When PbSi3C4 (Cm, monoclinic) (on the lattice of SnSi3C4) is calculated with DFT-r2SCAN, the electron effective mass is 0.48 m_0.

When HfSiC2 (P3m1, trigonal) (+2.25% shear strain between [1-100] and [0001]) is calculated with DFT-PBE, the strain-induced change in total energy is 0.363 meV atom⁻¹ and the shear stress is 0.402 GPa.

We ran DFT-PBE on La3Al (Pm-3m, cubic) (on the lattice of La3In) and found that its average nearest-neighbor distance is 3.590 Å and its mean Al-site bond distance (CN = 12) is 3.590 Å.

When a sheet of Ti2S3Se (on the lattice of Mo2S3Se) is calculated with DFT-PBE (remark: doubtful), the workfunction is 5.82 eV.

When alpha-quartz SiO2 (P3221, trigonal) is calculated with vdW-DF-C09, the ΔE (vs. P41212 phase) is -19.39 meV atom⁻¹.

We ran DFT-PBE on Zn4InGaO7 (P63/mmc, hexagonal) (-1.2% biaxial strain in the (0001) plane) and found that its strain-induced change in total energy is 2.757 meV atom⁻¹ and its average in-plane stress (tensile positive) is -3.085 GPa.

We ran DFT-PBE on HfSnSi2O8 (I-4m2, tetragonal) (+3% biaxial strain in the (110) plane) and found that its out-of-plane strain normal to (110) is -3.451 %.

When HgZn5S6 (P3m1) is calculated with PET-OMat-S (machine-learned potential), the formation energy is -0.68 eV per atom.

We ran PET-OMat-S (machine-learned potential) on PdPtSi (P-62m) and found that its VRH shear modulus G is 52.11 GPa, its E_VRH is 143.2 GPa, its elastic constant C11 is 268.1 GPa, its elastic constant C12 is 189.0 GPa, its elastic constant C13 is 153.1 GPa and its elastic constant C33 is 207.8 GPa.

When Al2NP (R3m, rhombohedral) (-0.5% uniaxial strain along [1-100]) is calculated with DFT-PBEsol (remark: without LO-TO splitting), the highest Γ-point phonon frequency is 641 cm-1.

When Pt3NiSi4 (Pm, monoclinic) (-2% biaxial strain in the (010) plane) is calculated with LAK, the calculated E_g is 0.00 eV.

We ran DFT-PBE on Li4CuCoO4 (P2/m, monoclinic) (+1% biaxial strain in the (001) plane) and found that its unit-cell parameter a is 5.336 Å, its length of lattice vector b is 2.840 Å, its c-axis lattice parameter is 6.641 Å, its ρ_calc is 3.676 g/cc, its average nearest-neighbor distance is 1.952 Å and its minimum distance from Co to its nearest neighbors is 1.905 Å.